Task: estimate the AM05 result for monoclinic GaAl3N3Sb (Cm).
Answer: near-Fermi-level density of states (DOS, window half-width ≈ 0.2 eV) 0.280 states/eV per atom

Q: What does r2SCAN+rVV10 give for tetragonal Mg4Sc5Ni (P4/mmm) (ε_[001] = +2%, uniaxial)?
A: The near-Fermi-level density of states (DOS, window half-width ≈ 0.2 eV) is 0.846 states/eV per atom, the E_strain is 1.147 meV per atom and the longitudinal stress in uniaxial tension (+) or compression (−) is 0.831 GPa.

Task: estimate the DFT-r2SCAN result for orthorhombic Au3B2 (Imma).
Answer: near-Fermi-level density of states (DOS, window half-width ≈ 0.2 eV) 0.313 states/eV per atom

Task: estimate the DFT-PBEsol result for Co3Ni (P63/mmc) (-0.8% uniaxial strain along [1-100]).
Answer: near-Fermi-level density of states (DOS, window half-width ≈ 0.2 eV) 0.675 states/eV per atom, degree of spin polarisation around EF -53.48 %, maximum atom-resolved spin moment 1.616 Bohr magnetons, E_strain 0.660 meV per atom and longitudinal stress in uniaxial tension (+) or compression (−) -2.653 GPa

Task: estimate the DFT-PBEsol result for tetragonal CSi4 (I4_1/amd).
Answer: near-Fermi-level density of states (DOS, window half-width ≈ 0.2 eV) 0.103 states/eV per atom, Voigt–Reuss–Hill shear modulus 66.98 GPa, E_Hill 169.3 GPa, elastic stiffness constant C11 181.8 GPa, elastic stiffness constant C12 86.12 GPa and elastic stiffness constant C13 82.54 GPa

Q: What does DFT-r2SCAN give for monoclinic Ag5Cu3 (P2/m) (+1.6% (001) biaxial strain)?
A: The near-Fermi-level density of states (DOS, window half-width ≈ 0.2 eV) is 0.300 states/eV per atom, the E_strain is 3.025 meV per atom and the average of the two in-plane principal stresses (tension taken as positive) is 1.700 GPa.

Q: What does DFT-PBEsol give for orthorhombic ZrNbSiGe (Pmmm) (-1% (100) biaxial strain)?
A: The near-Fermi-level density of states (DOS, window half-width ≈ 0.2 eV) is 0.581 states/eV per atom, the Fermi velocity averaged over the Fermi surface is 5.158 10⁵ m/s, the E_strain is 1.928 meV per atom and the average of the two in-plane principal stresses (tension taken as positive) is -1.843 GPa.

Q: What does r2SCAN+rVV10 give for monoclinic VSnSe4 (C2/m) (using the VPtSe4 cell parameters)?
A: The near-Fermi-level density of states (DOS, window half-width ≈ 0.2 eV) is 0.522 states/eV per atom, the degree of spin polarisation around EF is 56.37 % and the maximum atom-resolved spin moment is 1.435 Bohr magnetons.